First-principles data

1. Co7PdMn4Ga4 intermetallic in Immm, dopants close together: DFT (r2SCAN) density of states within about 0.4 eV of the Fermi level 0.622 states/eV per atom, spin polarisation near the Fermi level 9.94 %, net spin moment of the cell 36.85 μB, largest spin moment on one atom 3.253 μB